Simulation summary

PET-OMat-S (machine-learned potential) run on Rh3Ni3Ru2Al8 (P4/mmm, #123), P4/mmm order with 67% unlike pairs finished: energy relative to the P4/mmm order with 50% unlike pairs = 13.11 meV/atom